Computed values

With hybrid DFT (HSE06), we obtain for AsTaO4 [I41/a] a lowest q = 0 optical phonon frequency ν_opt (minus sign if imaginary) of -191.5 cm-1. With DFT (PBEsol), we obtain for Y2ScGaN4 [Pmmm] (on the lattice of Y2ScInN4) a lowest q = 0 optical phonon frequency ν_opt (minus sign if imaginary) of -227.2 cm-1. With DFT (r2SCAN), we obtain for Sr3Sc2O5S [P4/mmm] a lowest q = 0 optical phonon frequency ν_opt (minus sign if imaginary) of 38.61 cm-1, a mean clamped-ion dielectric constant of 4.197, a long-wavelength index of refraction (isotropic average) of 2.049 and a birefringence (n_e − n_o) of -0.007. With DFT (r2SCAN), we obtain for V4Cr [R-3m] a lowest q = 0 optical phonon frequency ν_opt (minus sign if imaginary) of 218.2 cm-1. Calculations on MgLa2TiO6 [C2/m] (-1.2% uniaxial strain along [001]) with DFT (PBEsol) yield a lowest q = 0 optical phonon frequency ν_opt (minus sign if imaginary) of 76.29 cm-1, a mean clamped-ion dielectric constant of 5.308 and a long-wavelength index of refraction (isotropic average) of 2.304. With r2SCAN+D3(BJ)-ATM, we obtain for FrRb2TaO4 [I-42m] (-1% biaxial strain in the (001) plane) a lowest q = 0 optical phonon frequency ν_opt (minus sign if imaginary) of -28.82 cm-1, a mean clamped-ion dielectric constant of 2.747, a long-wavelength index of refraction (isotropic average) of 1.657 and a birefringence (n_e − n_o) of -0.008. With hybrid DFT (HSE06), we obtain for FePd3Al4 [P4/mmm] a lowest q = 0 optical phonon frequency ν_opt (minus sign if imaginary) of 81.27 cm-1. Calculations on CsScS2 [P63/mmc] (-1.5% uniaxial strain along [1-100]) with rVV10 yield a lowest q = 0 optical phonon frequency ν_opt (minus sign if imaginary) of 49.26 cm-1. With DFT (PBEsol), we obtain for Sc4B2SbTe [P-6m2] a lowest q = 0 optical phonon frequency ν_opt (minus sign if imaginary) of 63.06 cm-1. With PET-OMAD-S (machine-learned potential), we obtain for V2NAs [P6_3/mmc] a lowest q = 0 optical phonon frequency ν_opt (minus sign if imaginary) of 117.8 cm-1. With DFT (PBEsol), we obtain for RuGa2Al6 [P-62m] a lowest q = 0 optical phonon frequency ν_opt (minus sign if imaginary) of 92.53 cm-1. Calculations on omega-Nb with GFN1-xTB (tight binding) yield a lowest q = 0 optical phonon frequency ν_opt (minus sign if imaginary) of -118.9 cm-1.